Computed values

the gas-phase reaction TeMe(NEt2) → TeMe + NEt2 / a collision-limit estimate on PBE0-D3(BJ) (remark: not checked against measurements; spin-orbit coupling is treated only roughly) / maximum possible log10 k∞ at 200 °C, k∞ in s⁻¹ 1.5 / maximum possible log10 k∞ at 300 °C, k∞ in s⁻¹ 4.5 / maximum possible log10 k∞ at 400 °C, k∞ in s⁻¹ 6.7
gas-phase reaction CaEt2 → CaEt + Et / a collision-limit estimate on CCSD(T)//PBE0-D3(BJ) (remark: not checked against measurements) / maximum possible log10 k∞ at 200 °C, k∞ in s⁻¹ -1.7 / maximum possible log10 k∞ at 300 °C, k∞ in s⁻¹ 1.8 / maximum possible log10 k∞ at 400 °C, k∞ in s⁻¹ 4.4
gas-phase reaction HfCp2(OtBu)2 → HfCp2(OtBu) + OtBu / a collision-limit estimate on ωB97M-V//PBE0-D3(BJ) (remark: not checked against measurements) / maximum possible log10 k∞ at 200 °C, k∞ in s⁻¹ -26.3 / maximum possible log10 k∞ at 300 °C, k∞ in s⁻¹ -18.0 / maximum possible log10 k∞ at 400 °C, k∞ in s⁻¹ -12.3
the gas-phase reaction SiH2Br2 → SiH2Br + Br / a collision-limit estimate on ωB97M(2)//PBE0-D3(BJ) (remark: not checked against measurements) / maximum possible log10 k∞ at 200 °C, k∞ in s⁻¹ -25.7 / maximum possible log10 k∞ at 300 °C, k∞ in s⁻¹ -18.3 / maximum possible log10 k∞ at 400 °C, k∞ in s⁻¹ -13.0
gas-phase reaction AlH3(NMe3) → AlH2(NMe3) + H / a collision-limit estimate on ωB97M-V//PBE0-D3(BJ) (remark: not checked against measurements) / maximum possible log10 k∞ at 200 °C, k∞ in s⁻¹ -24.8 / maximum possible log10 k∞ at 300 °C, k∞ in s⁻¹ -17.5 / maximum possible log10 k∞ at 400 °C, k∞ in s⁻¹ -12.3
gas-phase reaction Hf(hmds)(OMe)3 → Hf(OMe)3 + hmds, hmds: bis(trimethylsilyl)amido / a collision-limit estimate on CCSD(T)//PBE0-D3(BJ) (remark: not checked against measurements) / maximum possible log10 k∞ at 200 °C, k∞ in s⁻¹ -30.4 / maximum possible log10 k∞ at 300 °C, k∞ in s⁻¹ -21.2 / maximum possible log10 k∞ at 400 °C, k∞ in s⁻¹ -14.7
gas-phase reaction Ni(CO)3(NMe3) → Ni(CO)3 + NMe3 / a collision-limit estimate on r2SCAN-D4//PBE0-D3(BJ) (remark: not checked against measurements) / maximum possible log10 k∞ at 200 °C, k∞ in s⁻¹ 8.8 / maximum possible log10 k∞ at 300 °C, k∞ in s⁻¹ 10.6 / maximum possible log10 k∞ at 400 °C, k∞ in s⁻¹ 11.8
gas-phase reaction BMeCl2 → BCl2 + Me / a collision-limit estimate on PBE0-D3(BJ) (remark: not checked against measurements) / maximum possible log10 k∞ at 200 °C, k∞ in s⁻¹ -29.4 / maximum possible log10 k∞ at 300 °C, k∞ in s⁻¹ -21.1 / maximum possible log10 k∞ at 400 °C, k∞ in s⁻¹ -15.2